First-principles data

We ran r2SCAN+rVV10 on hexagonal tungsten sulfoselenide (WSeS) [P-6] and found that its density is 8.09 g/cm³, its energy above competing phases is 27 meV/atom and its cohesive energy is 5.44 eV/atom.